When CsRbAuP (space group Ama2) is calculated with r2SCAN+D4, the formation energy is -0.54 eV per atom. When SrCrF6 (space group R-3m) is calculated with r2SCAN meta-GGA, the formation energy is -3.32 eV per atom.